Compound; Space group; Case; Functional; Phonon frequency below which 50% of the heat is carried for a grain size of 100 nm [cm^-1]; Phonon frequency below which 90% of the heat is carried for a grain size of 100 nm [cm^-1]
calcium metatantalate; C2/m; at 300 K; DFT (r2SCAN); 84; 338